| compound | symmetry | system | functional | energy difference ΔE with respect to the unstrained lattice [meV per atom] | average of the two in-plane principal stresses (tension taken as positive) [GPa] |
|---|---|---|---|---|---|
| InAl3O6 | No. 146 | +2% (0001) biaxial strain | PBEsol+D3(BJ) | 11.17 | 9.284 |